DFT results

When TiGeSb (space group P4/nmm, no. 129) is calculated with DFT-r2SCAN, the ħω_p,a is 4.7 eV and the plasma energy along the c axis is 2.3 eV.